Computed values

According to r2SCAN+rVV10, (cyclopentadienyl)tris(dimethylamido)hafnium adsorbed on a full inhibitor layer of ethanol (bound by EtOH → C2H5O* + ½ H2; 6.7 per nm²) on bare W(110) (1.48 nm² cell) has a d_min(Hf_molecule–H_inhibitor) of 3.42 Å, a height of the precursor Hf atom above the topmost heavy atom of the undisturbed layer of 3.4 Å and a Bader charge of the adsorbate of 0.01 e.
According to r2SCAN+rVV10, tetrakis(dimethylamido)hafnium adsorbed on a full inhibitor layer of butylphosphonic acid (bound by BuPO3H2 + OH* → PC4H10O3* + H2O; 3.3 per nm²) on a-HfO2 (6.7 OH/nm²) (1.19 nm² periodic slab model) (remark: one patch of a glass that a learned potential made) has a d_min(Hf_molecule–H_inhibitor) of 3.25 Å, a height of the precursor Hf atom above the topmost heavy atom of the undisturbed layer of 2.3 Å and a Bader charge of the adsorbate of 0.03 e.
According to r2SCAN+rVV10, HfCl4 adsorbed on a full inhibitor layer of 1-hexyne (bound by BuCCH → C6H9* + ½ H2; 6.1 per nm²) on Cu(111) (clean surface) (1.48 nm² periodic slab model) has a d_min(Hf_molecule–H_inhibitor) of 2.94 Å, a height of the precursor Hf atom above the topmost heavy atom of the undisturbed layer of 3.7 Å and a Bader charge of the adsorbate of -0.07 e.
According to r2SCAN+rVV10, HfCl4 adsorbed on a full inhibitor layer of 3-hexyne (bound by hexyne → C6H9* + ½ H2; 3.3 per nm²) on bare Mo(110) (1.54 nm² cell) has a d_min(Hf_molecule–H_inhibitor) of 2.57 Å, a height of the precursor Hf atom above the topmost heavy atom of the undisturbed layer of 2.5 Å and a Bader charge of the adsorbate of -0.02 e.
According to r2SCAN+rVV10, HfCl4 adsorbed on a full inhibitor layer of ethanol (bound by EtOH → C2H5O* + ½ H2; 5.7 per nm²) on bare Ru(0001) (1.57 nm² cell) (remark: it binds more strongly between the inhibitors) has a d_min(Hf_molecule–H_inhibitor) of 2.91 Å, a height of the precursor Hf atom above the topmost heavy atom of the undisturbed layer of 2.7 Å and a Bader charge of the adsorbate of 0.00 e.
At the r2SCAN+rVV10 level, tetrakis(tert-butoxo)hafnium adsorbed on a full inhibitor layer of acetic acid (bound by AcOH + NH2* → C2H3O2* + NH3; 4.3 per nm²) on NH2/NH-terminated amorphous Si3N4 (4.3 NH2/nm², 4.3 NH/nm²) (1.16 nm² periodic slab model) (remark: crowded by its periodic images; one patch of a glass that a learned potential made; the slab has a lower form) shows a d_min(Hf_molecule–H_inhibitor) of 3.04 Å, a height of the precursor Hf atom above the topmost heavy atom of the undisturbed layer of 2.3 Å and a Bader charge of the adsorbate of 0.02 e.